Simulation summary

When TiO₂ anatase (monodomain epitaxial (101) film, misfit strain -2%, C2/m symmetry, ideal anatase cell setting, at 0 K and constant strain) is calculated with PBEsol (remark: the same calculation in r2SCAN+rVV10 missed its lab check), the directionally averaged static relative permittivity εr is 47.5, the out-of-plane static dielectric constant is 70.2, the static dielectric tensor component εaa is 70.5, the total (electronic + ionic) dielectric constant along b is 44.5 and the static dielectric constant along c is 27.5.

We ran RPBE//rev-vdW-DF2 on the reaction CH3CHCH2* → CH2CHCH2* + H* on Si-terminated MnP-type RhSi(011) (axes b < a < c) (remark: not checked against measurements) and found that its reaction energy with each species adsorbed separately is 0.05 eV.

We ran HSE06 on interstitial Mo in zinc-blende GaSb (space group F-43m) (remark: a lower state may be missing; a charge may not be stable; this method missed its lab check) and found that its highest thermodynamically stable charge state is 2 e.

We ran RPBE//rev-vdW-DF2 on the Langmuir–Hinshelwood step H₂* + F* → HF* + H* on Al-terminated Al₃Ta(110) (remark: not checked against measurements) and found that its reaction energy with each species adsorbed separately is 1.40 eV.

We ran HISS on near-interfacial V_O in an amorphous HfO₂/InGaZn₄O₇ bilayer, both layers amorphous (at a depth of 1.8 Å in amorphous InGaZn₄O₇ from interface 1, with 1 Ga, 1 In and 2 Zn nearest neighbors, EF = E_VBM of a-InGaZn₄O₇, relative to molecular O₂) (remark: one site in one model; a lower structure may be missing; not checked against measurements) and found that its ΔEf, charge state +2 is -3.70 eV.

When the reaction HfCp2Me2 → HfC11H13* + CH3* (HfCp2Me2 = bis(cyclopentadienyl)dimethylhafnium) on bare (111) face of copper (slab cell with a surface area of 0.88 nm²) is calculated with RPBE//r2SCAN+rVV10 (remark: r2SCAN+rVV10 missed its lab check on barriers; from a constrained structure, not a true saddle), the activation energy from the adsorbed state is 1.59 eV and the apparent activation energy relative to the separated reactants is 2.03 eV.

We ran LAK with a full core hole on r2SCAN geometries on an O atom (of a hydroxyl; neighbours In at 2.21 Å (which has 6 O), In at 2.25 Å (6 O), In at 2.41 Å (7 O); H at 0.973 Å; 0.97 Å from the defect) at interstitial H (charge +1; as a hydroxyl; nearest metals In at 2.7 Å, In at 2.8 Å, In at 2.8 Å, Ga at 3.0 Å and In at 3.2 Å) in amorphous indium-gallium oxide (3:1 In:Ga) (remark: such values missed their lab check; a learned potential made the glass; includes a lasting rearrangement of the glass) and found that its O K-edge XANES onset shift (same atom, with defect minus without) is 2.00 eV and its shift in the center of gravity of the O K-edge absorption relative to the same atom without the defect is 0.70 eV.

When the gas-phase dissociation Zn(CH2Ph)Cl → Zn(CH2Ph) + Cl is calculated with ωB97M-V//ωB97X-D3(BJ) (remark: not checked against measurements), the bond cleavage energy at 0 K is 4.58 eV.

We ran HISS on Hf_Ga with added H near the a-HfO₂/a-InGaZnO₄ interface (in the amorphous InGaZnO₄, 2.9 Å away from interface 1) (remark: one site in one model; not checked against measurements) and found that its reaction energy of passivation with H₂ as the atomic reservoir, EF at midgap of amorphous InGaZnO₄ (negative if exothermic) is -1.97 eV.

We ran unimolecular rate theory on r2SCAN-D4//PBE0-D3(BJ) on gaseous W((CH3)3CN)2(N(CH3)2)2 (10 Pa in 100 Pa of N2) (remark: the same calculation in ωB97M-V missed its lab check on main-group rates) and found that its log10 of the upper-bound overall first-order rate of one-step unimolecular decomposition in s⁻¹ at 100 °C is -15.7, its log10 of the upper-bound overall first-order rate of one-step unimolecular decomposition in s⁻¹ at 200 °C is -8.5, its log10 of the upper-bound overall first-order rate of one-step unimolecular decomposition in s⁻¹ at 300 °C is -3.6, its log10 of the upper-bound overall first-order rate of one-step unimolecular decomposition in s⁻¹ at 400 °C is -0.1 and its temperature where the upper bound to the summed rate of one-step unimolecular decomposition pathways equals 0.01 s⁻¹ is 340 °C.

When tetragonal Sc₂Ni₂Sn (space group P4/mbm) (r2SCAN-optimized geometry) is calculated with r2SCAN + Boltzmann transport with a constant mean free path (remark: this method missed its lab check; the mean Hall coefficient's sign depends on the scattering that is assumed; so anisotropic that a polycrystal's value can lie far from the mean), the low-field Hall coefficient R0 for H ∥ a at T = 295 K is -0.364 ×10⁻¹⁰ m³/C, the low-field ordinary RH (295 K, H ∥ c) is -5.18 ×10⁻¹⁰ m³/C and the orientationally averaged weak-field ordinary Hall coefficient at 295 K is -1.97 ×10⁻¹⁰ m³/C.

When a Ga atom (bonded to 4 O; 2.63 Å from the defect) at an O vacancy holding one H (charge -1; as H on metal; the missing O was bonded to 1 In and 3 Ga; nearest metals Ga at 1.8 Å, Ga at 2.2 Å, In at 2.2 Å, Ga at 2.4 Å and Ga at 3.0 Å) in a-InGaZnO (In:Ga:Zn = 1:3:2) is calculated with r²SCAN (remark: such values missed their lab check; a learned potential made the glass; metals trap two of the electrons, and in HSE06 such forms are almost never as stable as charge +1; includes a lasting rearrangement of the glass), the ⁷¹Ga quadrupole coupling constant (C_Q) is 14.5 MHz and the asymmetry ηQ of the quadrupole coupling tensor is 0.85.

We ran PBEsol ΔSCF on r2SCAN geometries on the magnesium-vacancy pair (Mg_Al–V_N) in wurtzite AlN (charge 0, atom: N with 3 Al at 1.84 to 1.85 Å and 1 Mg at 2.01 Å, 2.0 Å from the defect) (remark: such values missed their lab check) and found that its N 1s core-level shift relative to the perfect crystal is -0.67 eV.

We ran B2GP-PLYP-D3(BJ)//ωB97X-D3(BJ) on the gas-phase dissociative ionization e⁻ + TiF4(NCMe) → TiF3(NCMe) + F⁺ + 2 e⁻ (NCMe: acetonitrile) (remark: not checked against measurements) and found that its thermodynamic threshold (T = 0 K) is 22.75 eV.

When Mo solute at the Σ5(210)[001] STGB in fcc Ir (replacing the least crowded iridium atom, one solute atom for every 0.83 nm²) is calculated with r²SCAN (remark: this method missed its lab check), the E_seg vs. substitutional solute in bulk Ir (E_seg < 0: segregation favored) is 0.26 eV.

When a C dangling bond (backed by three Si) with added H near the interface of nitrided SiO2 on the polar faces of 4H-SiC (1.0 Å into the 4H-SiC from interface 2, the C face, (000-1), of 4H-SiC against nitrided SiO2) is calculated with HSE06 (remark: one site in one model; a lower structure may be missing; this method missed its lab check), the ΔE_rxn of passivation by atom exchange with molecular H₂ (< 0 if exothermic, mid-gap Fermi level in 4H-SiC) is -2.05 eV.

When the reaction Ru(acac)3* → Ru(CH3C(O)CHC(CH2)O)(acac)2* + H* on Ru(0001) precovered with 7.5 H per nm² (1.59 nm² cell, acac: acetylacetonate) is calculated with rev-vdW-DF2 (remark: this method missed its lab check on clean surfaces' barriers), the activation energy from the adsorbed reactant is 0.17 eV and the difference in gas-referenced transition-state energy between the covered and clean surfaces (covered − clean) is 0.45 eV.

We ran r2SCAN+rVV10 on wurtzite GaN with Be on 8.33% of the cation sites and O on 8.33% of the anion sites (0 GPa, Ga₄₄Be₄N₄₄O₄ quasirandom supercell, single configuration) (remark: not checked against measurements) and found that its electromechanical coupling coefficient k_t² is 2.3 %.

When Br⁻ formation from gaseous GaCl₂Br by electron-induced ion-pair dissociation, leaving GaCl₂⁺ is calculated with B2GP-PLYP-D3(BJ)//ωB97X-D3(BJ) (remark: not checked against measurements), the thermodynamic threshold (T = 0 K) is 8.43 eV.

We ran scalar-relativistic r2SCAN on an isolated pair of neutral Nb and Pt atoms (lowest electronic state found, the interaction energy over the bare nuclei's repulsion) (remark: not checked against measurements) and found that its screening function at an interatomic distance of 0.8 Å is 0.0117, its screening function at an interatomic distance of 0.9 Å is 0.00781 and its screening function at an interatomic distance of 1 Å is 0.00523.

When the second transition state in the aqueous cleavage of the Nb-N bond of NbO(OH)2-NHNbO(OH)2 (a cluster model of the oxidised surface of a nitride of Nb) by HF2⁻ (3 further explicit waters, etchant at 1 mol/L, a path on which the metal first binds the new group; at this point: Nb-F forms) is calculated with B3LYP-D4/C-PCM, the Nb–N(leaving group) distance is 2.238 Å, the imaginary-mode frequency νi (magnitude) is 108 cm⁻¹, the forming Nb–F bond distance is 2.872 Å and the angle between the incoming and leaving groups at the reaction center is 92 degrees.

We ran rev-vdW-DF2 on HCN on the Ni/Si-terminated (111) surface of NiSi and found that its ΔE_ZPE upon adsorption is 0.09 eV, its net Bader charge of the adsorbate is -2.20 e, its adsorption-induced work function change at a coverage of one adsorbate per 1.16 nm² is -0.04 eV and its highest harmonic vibrational frequency of the adsorbate is 2971 cm⁻¹.

We ran r²SCAN on S substituting for Si at the coincidence interface of Pnma NiSi(010) with Ta-terminated WC-type TaN(0001) (one impurity atom per 1.42 nm², near-coincidence match of 5:19 surface cells, in-plane rotation 7.4°, misfit accommodated by straining TaN 3.5% and -3%) (remark: this method missed its lab check; an idealized interface, with no sites tried inside the TaN; the fracture surfaces are metastable; the host has moments that may be an artifact; the conductor would break within itself first) and found that its solute-induced change in the work of separation per solute atom in the Rice-Wang model, solute on the TaN side after fracture (negative = embrittling) is -2.59 eV and its solute effect on work of separation, ΔW_sep per unit area, solute on the TaN cleavage surface is -0.29 J/m².

When V_Sc-V_Si divacancy in orthorhombic ScSi (space group Cmcm) is calculated with RPBE + transition-state theory with r2SCAN vibrations (remark: the same calculation in r2SCAN missed its lab check on diffusion in compounds; a lower path may exist), the log10(D_defect,b / cm² s⁻¹) at 300 °C is -17.7.